Crystal; Space group; Theory; Result; lab value
N2SiTi3(10-10); P6_3/mmc; DFT-r2SCAN; surface formation energy 1.63 J m⁻²; -
fluorite cerium dioxide; -; r²SCAN+U; "D_calc 7.11 g cm⁻³; formation energy with respect to competing phases -136 meV per atom"; density = 7.28 g/cm³ (cubic, theoretical density)
O8Sr3Ta2; I4_1/a; DFT-r2SCAN; "electronic dielectric constant 3.83; frequency of the lowest Γ-point optical mode 61 cm-1; top of the phonon spectrum at Γ with the LO–TO correction applied 816 cm-1"; -
platinum(II) sulfate; C2/c; DFT-HSE06; highest principal lattice thermal conductivity at 300 K from the Peierls–Boltzmann equation with the HSE06 hybrid functional 14.41 W m⁻¹ K⁻¹; -